Calculations on GaN (wurtzite), Mg content 6.25% and W content 2.08% of cation sites (cell and ions relaxed to zero stress, single Ga44Mg3WN48 SQS cell) with hybrid DFT (HSE06) (remark: not checked against measurements) yield a stiffened longitudinal acoustic velocity along c of 7.83 km/s.
Calculations on an In atom (bonded to 4 O; to 5 O without the defect; 2.72 Å from the defect) at an O vacancy holding two H (charge +2; as one H on metal and a hydroxyl; the missing O was bonded to 2 In and 2 Zn; nearest metals Zn at 1.9 Å, Zn at 2.0 Å, In at 2.3 Å, In at 2.7 Å and Ga at 3.5 Å) in low-density amorphous InGaZnO4 (5.24 g/cm³) with DFT (r2SCAN) (remark: such values missed their lab check, which had only other elements; a learned potential made the glass) yield a ¹¹⁵In nuclear quadrupole coupling constant (C_Q) of -107 MHz and an asymmetry parameter of the nuclear quadrupole interaction of 0.89.
With RPBE//rev-vdW-DF2, we obtain for the reaction cyclo[C(CC)CCHCCHCH]* → cyclo[C(CC)CCCCHCH]* + H* on Ru(10-11) (remark: not checked against measurements) a surface reaction energy ΔE, each adsorbate in its own cell of 0.33 eV.
With RPBE//rev-vdW-DF2, we obtain for the CCCCHO* + O* → CCCCO* + OH* step on the (110) surface of Mo an E_TS − E_IS, with the reactants adsorbed separately as the initial state of 2.12 eV.
Calculations on a silver atom occupying a zirconium lattice site (AgZr) in m-zirconium(IV) oxide (charge -1, atom: O with 3 Zr at 2.05 to 2.18 Å, 3.0 Å from the defect) with r2SCAN ΔSCF (remark: such values missed their lab check) yield an O 1s BE shift referenced to the same crystallographic site in the pristine host of -0.90 eV, an O 1s core-level binding energy shift relative to the average over O sites in the perfect crystal of -0.67 eV, an O 1s BE shift due to initial-state effects, relative to the same lattice site in the pristine bulk of -0.83 eV and a core-hole screening component of the oxygen 1s XPS chemical shift vs. the same crystallographic site in the defect-free crystal of -0.07 eV.
Calculations on aqueous Si–N cleavage of the Si(NHSiH3)2F-NHSiH3 cluster model of SiN_x with water as the reactant and NH3 as the promoter (3 additional explicit water molecules, 1 M etchant, associative mechanism) with r2SCAN-D4/SMD//B3LYP-D4 (remark: this method missed its lab check; a lower path may exist; ωB97M-V's Si-N barriers are far below those from measured etch rates) yield a free energy of activation ΔG_act (25 °C, max. rise from reactants or any prior minimum) of 44.7 kJ mol⁻¹ and a lg(k/s⁻¹) per bond from Eyring theory at 25 °C and c(etchant) = 1 mol/L of 5.0.
With B3LYP-D4/C-PCM with no outer waters, we obtain for [Ga(C4H2O4)(H2O)4]+ in water (octahedral, singlet, ligand bound by 2 carboxyl O; ligand, in any protonation state: maleate) a maximum harmonic vibrational wavenumber of 3797 1/cm.
With optB88-vdW//rev-vdW-DF2, we obtain for AlBr(ads) on Al3Ta(110) with Al termination (remark: the same calculation in rev-vdW-DF2 missed its lab check on binding energies; the surface itself rearranges; some starts fell apart, so it may be short-lived) a harmonic ΔG_ads at 200 °C, 10 Pa of -0.27 eV, a harmonic ΔG_ads at 300 °C, 10 Pa of -0.03 eV and a harmonic ΔG_ads at 400 °C, 10 Pa of 0.21 eV.
Calculations on Ag at the Mo/α-Al2O3 coincidence phase boundary, (110) plane of Mo against the Al-terminated (0001) plane of α-Al2O3 (substituting for Mo 0.4 Å from the interface plane, towards the Al2O3, one solute atom per 0.77 nm², matched at 11:4 surface cells, rotated by 7.1°, Al2O3 strained by 2.4% and -3.9%) with DFT (r2SCAN) (remark: not checked against measurements; an idealized interface, with no sites tried inside the Al2O3; the cell's two interfaces act on each other across the thin layer) yield an impurity segregation energy with respect to the substitutional position in bulk Mo (negative = attractive) of -0.76 eV.
Calculations on the reaction SiMe3(NMe2) → SiMe3* + NMe2* (dissociative adsorption) on InP(110) surface, no adsorbates or surface termination groups (in-plane supercell area 1.47 nm²) with RPBE//r2SCAN+rVV10 (remark: r2SCAN+rVV10 missed its lab check on barriers) yield an energy barrier measured from the adsorbed state of 1.41 eV, an apparent barrier referenced to separated reactants of 1.64 eV, an activation energy for the back reaction of 0.88 eV and an overall energy barrier (largest rise from any state to a later one) of 1.64 eV.
Calculations on a vacancy on the silicon sublattice (VSi) in zincblende SiGe (F-43m, #216) (ordered-alloy cell, N↑ − N↓ equivalent to 1 μB with defect charge +1 and 0 μB with defect charge 0) with hybrid DFT (HSE06) (remark: the spin is unsure; a lower electronic state was found; such values missed their lab check) yield an effective vibrational quantum ħΩ at charge +1 along the generalized coordinate Q between charge states +1 and 0 of 7 meV, a lattice relaxation energy in charge state 0, starting from the relaxed structure of charge state +1 of 0.23 eV, a Huang–Rhys S of the final charge state 0 after a vertical transition at the geometry of charge state +1 of 24, an effective vibrational quantum ħΩ at charge 0 along the generalized coordinate Q between charge states +1 and 0 of 10 meV and an emission FWHM at 0 K for electron capture in charge state +1 of 0.10 eV.
Calculations on an O atom (bonded to 2 Al at 1.83 to 2.03 Å and 2 Zn at 1.96 to 2.00 Å; bonded to the added Al; 0.6 Å into the amorphous InGaZn4O7 from the interface) at Al on Zn's site with added H (charge +2; 2.2 Å into the amorphous InGaZn4O7 from the interface) in a stack of all-amorphous Al2O3-on-InGaZn4O7 stack with PBEsol ΔSCF on HSE06 geometries (remark: atoms' shifts narrowly missed their lab check; one small model of the interface; includes a wider rearrangement of the stack) yield a change in the same atom's O 1s binding energy on introducing the defect of 0.92 eV, an initial-state O 1s binding energy shift relative to the same atom in the defect-free structure of 0.83 eV and a ΔE_B^final(O 1s), screening term only, vs. the same atom without the defect of 0.09 eV.